Computed values

Al2Cu2PdCoTi2 [P-4m2, no. 115] by DFT (r2SCAN) -> mean Bader charge on titanium atoms 1.38 e, mean Bader charge on cobalt atoms -1.55 e, mean Bader charge on palladium atoms -1.90 e, mean Bader charge on copper atoms -1.04 e, mean Bader charge on aluminum atoms 1.39 e
Cs2VO8P2 [Pnma, no. 62] by hybrid DFT (HSE06) -> maximum absolute local magnetic moment on V (atomic-sphere integration) 0.70 Bohr magnetons
LaSr2KSe4 [P2/m, no. 10] by r2SCAN+rVV10 -> effective mass of holes in the [10−1] direction 1.9 m_0, m_h* perpendicular to that direction 0.91 m_0
Al5Rh4Co [P4/mmm, no. 123] by DFT (r2SCAN) -> magnetization 0.047 T, Fermi-level spin polarization 13 %
AuCuF5 [C2/c, no. 15] by r2SCAN+U+rVV10 -> shortest Cu–F bond length 1.90 angstrom, shortest Au–F bond length 1.94 angstrom
PdSc4Te [Pnma, no. 62] by DFT (r2SCAN) -> enthalpy of formation -0.8 eV atom⁻¹
Pt5Ta4Mg [P4/mmm, no. 123] by DFT (r2SCAN) -> interband imaginary permittivity ε″ at 0.5 eV 65, interband imaginary permittivity ε″ at 0.75 eV 38, interband imaginary permittivity ε″ at 1 eV 40, interband imaginary permittivity ε″ at 1.25 eV 37, interband imaginary permittivity ε″ at 1.5 eV 33, interband imaginary permittivity ε″ at 2 eV 25
Ba3Pd2Ga2 [Immm] by DFT (r2SCAN) -> g(E_F) 0.49 per eV per atom
Li3Mn(PO4)2 [C2/c] by r2SCAN+U -> E_hull 19 meV/atom, crystallographic density D_x 3.18 g/cm^3
PbRbAs [P63mc, no. 186] by r2SCAN+rVV10 -> E_hull 0.0 meV/atom, E_coh 2.78 eV atom⁻¹, crystallographic density D_x 5.87 g/cm^3, SOC-corrected formation energy -0.438 eV atom⁻¹
TmKTe2 [R-3m, no. 166] by r2SCAN+rVV10 -> average volume per atom 34 A^3/atom
BiSn4Pd15 [P4/mmm, no. 123] by DFT (r2SCAN) -> spectral reflectance R(λ) at 450 nm 64 %, spectral reflectance R(λ) at 550 nm 67 %, spectral reflectance R(λ) at 633 nm 67 %, spectral reflectance R(λ) at 650 nm 67 %
Ru2VGe [P4/mmm] by DFT (r2SCAN) -> average volume per atom 13 A^3/atom
Nb2AuSe4 [P3m1, no. 156] by r2SCAN+rVV10 -> crystallographic density D_x 7.81 g/cm^3
Ca3YAu4 [Im-3m] by DFT (r2SCAN) -> optical absorption per unit volume of a small spherical particle in water between 400 and 700 nm 36 μm²/μm³, optical absorption per unit volume of a small spherical particle in water between 700 and 1350 nm 5.5 μm²/μm³
GaScMgS4 [Pnma, no. 62] by DFT (r2SCAN) -> b-axis electron effective mass 0.70 m_0, m_e* along c 1.1 m_0, electron effective mass along the a axis 7.5 m_0